Simulation summary

Al₆N₅As (R3), ε_biax = +0.5% in the (0001) plane
functional: PBEsol
conduction-band effective mass: 0.24 m_0